Simulation summary

Calculations on a Hf₅ZrN₅(201) slab in C2/m, no. 12 with r²SCAN yield an electron work function of 2.74 eV.
Calculations on a CrB-type YGe(001) slab with r²SCAN yield an electron work function of 3.18 eV.
Calculations on a scandium digermanide(041) slab in Cmcm, no. 63 with r²SCAN yield an electron work function of 4.49 eV.
With r²SCAN, we obtain for a Ho₂S(011) slab in Pnma, no. 62 an electron work function of 2.82 eV.
With DFT-LDA, we obtain for the (201) surface of MoCr3 in Cmcm (no spin) an electron work function of 4.46 eV.
With r²SCAN, we obtain for a Pd₂Se(111) slab in Pnma, no. 62 an electron work function of 5.13 eV.
With r²SCAN+rVV10, we obtain for a Li₂Pt₂Sn(2-10) slab in P-1, no. 2 an electron work function of 3.42 eV.
Calculations on a Zr₂GeTe(10-12) slab in P6₃/mmc, no. 194 with r²SCAN+rVV10 yield an electron work function of 3.37 eV.
With r²SCAN, we obtain for a Nb₄NiSi(102) slab in P4/mcc, no. 124 (non-spin-polarized) an electron work function of 3.82 eV.
With r²SCAN, we obtain for the (312) surface of Hf2Ni in I4/mcm (no spin) an electron work function of 3.92 eV.
Calculations on a CuRuO₄(111) slab in Cmmm, no. 65 with r²SCAN yield an electron work function of 6.33 eV.
With r²SCAN, we obtain for a NbMo₄(10-10) slab in R-3m, no. 166 an electron work function of 3.92 eV.
Calculations on the (001) surface of La4ThSbTe4 in I4/m with r²SCAN+rVV10 yield an electron work function of 3.08 eV.
Calculations on a LiMg₃Pb₂(110) slab in Pn-3m, no. 224 with r²SCAN yield an electron work function of 3.62 eV.
Calculations on a HfTi₄N₄(001) slab in I4/m, no. 87 with r²SCAN yield an electron work function of 2.80 eV.
Calculations on a VCo(331) slab in Fd-3m, no. 227 with r²SCAN yield an electron work function of 4.17 eV.